Calculated properties

Ca2Cu [Pnma]
functional: r2SCAN+rVV10
remark: without LO-TO splitting
ω_max(Γ): 191 cm^-1

LaIrGe3 [I4mm]
functional: PBEsol + SOC
plasma energy ħω_p: 3.6 eV
vF,rms: 0.57 ×10⁶ m/s
total density of states at EF (spin up + spin down): 0.30 per eV per atom
λ: 0.31
transport electron-phonon coupling constant: 0.30
λtr-weighted median phonon energy: 14 meV

Sc2Se2S [Immm, orthorhombic], temp. 300 K
functional: r²SCAN
median phonon group velocity (heat-carrying modes, minimum-κ direction): 2.0 km/s
median lifetime of phonons carrying heat along the worst-conducting direction: 31 ps

RbLuS2 [R-3m]
functional: r2SCAN+rVV10
phonon cutoff frequency: 301 cm^-1
highest long-wavelength LO phonon frequency ωLO: 301 cm^-1
DOS-weighted average phonon frequency ωav: 163 cm^-1
Debye temperature θD from the average phonon frequency: 313 K
maximum phonon gap width Δω_max: 40 cm^-1
zero-point energy (ZPE): 30.4 meV atom⁻¹

Ag2Mo3Te3O16 [C2]
functional: r²SCAN
maximum electronic contribution to the Pockels coefficient: 1.59 pm/V

Ba2ZnF6 [I4/mmm]
functional: r²SCAN
remark: has imaginary modes
most negative vibrational frequency of the lattice: -81 cm^-1
phonon cutoff frequency: 502 cm^-1
highest long-wavelength LO phonon frequency ωLO: 502 cm^-1

InGaN2 [Pmc21]
functional: r2SCAN + SOC
remark: The undoped crystal's own electrons and holes change the coefficient by 10 μV/K or more up to 10¹⁸ per cm³ at 900 K, and the second set's often at heavier doping and lower temperature too. Those values hang on the gap, and on giving electrons and holes the same relaxation time. r2SCAN usually makes a gap too narrow. HSE06 gives these bands a gap of 1.60 eV
intrinsic carrier conc. (T = 600 K): 4.9e+15 cm^-3
intrinsic carrier conc. (T = 900 K): 1.6e+17 cm^-3

Li2In2SiS6 [Cc, monoclinic], negative charge carriers (e⁻)
functional: r2SCAN + SOC
S (600 K, doping 1e+18 cm⁻³): -478 μV/K
S (600 K, doping 1e+19 cm⁻³): -283 μV/K
S (600 K, doping 1e+20 cm⁻³): -116 μV/K

ZnBeGe2N4 [I-4, tetragonal]
functional: r²SCAN
elastic stiffness constant C16: 0.5 GPa

BaLa2Se4 [Pnma, orthorhombic], temp. 600 K
functional: r2SCAN+rVV10
lattice thermal conductivity: 0.80 W/m·K
lattice thermal conductivity without isotope scattering: 0.81 W/m·K
polycrystalline lattice thermal conductivity (100 nm grain size): 0.73 W/m·K
phonon thermal diffusivity Dph: 0.60 mm²/s
CV: 1.33 MJ/(m³ K)
anharmonic phonon line width in % of frequency (heat-capacity-weighted average): 3.5

SnSe3 [P2_1/m, monoclinic], negative charge carriers (e⁻)
functional: r2SCAN + SOC
remark: The undoped crystal's own electrons and holes change the coefficient by 10 μV/K or more up to 10²¹ per cm³ at 300 K, up to 10²¹ at 600 K and up to 10²¹ at 900 K, and the second set's often at heavier doping and lower temperature too. Those values, of which some even have their sign reversed, hang on the overlap, and on giving electrons and holes the same relaxation time. r2SCAN can close a real gap. HSE06 gives these bands no gap
maximum power factor per unit relaxation time (PF/τ) at 300 K: 5.5 ×10¹⁰ W/(m K² s)
maximum power factor per unit relaxation time (PF/τ) at 600 K: 11 ×10¹⁰ W/(m K² s)
maximum power factor per unit relaxation time (PF/τ) at 900 K: 8.4 ×10¹⁰ W/(m K² s)

ZnFeAlO4 [Imma], at 300 K
functional: r2SCAN+U
cutoff frequency for 50% of the phonon heat transport in 100 nm grains: 109 cm^-1
cutoff frequency for 90% of the phonon heat transport in 100 nm grains: 284 cm^-1